DFT results

Task: estimate the r²SCAN result for KGaBr6 [P1] (remark: doubtful: the k-points may have missed a band edge, or a crossing of bands).
Answer: average electron effective mass 2.36 m0

Task: estimate the PBEsol result for Cs₂AuP (cesium gold phosphide) [No. 63].
Answer: average electron effective mass 0.37 m0